crystal  case  theory  remark  shortest distance from the molecule's Cl to an inhibitor's H [Å]  z(Mo, precursor) − z(top heavy atom, undisturbed layer) [Å]  Bader net charge of the adsorbate [e]
wurtzite-phase ZnO(0001) hydroxylated to a coverage of 5.6 bridge-bonded OH per nm²  MoCl5 adsorbed on a full inhibitor layer of (dimethylamino)trimethylsilane (bound by SiMe3(NMe2) + H* → SiC3H9* + C2H7N; 2.8 per nm²), cell footprint 1.44 nm²  r2SCAN+rVV10  the polar slab has an unscreened field  2.84  3.7  -0.24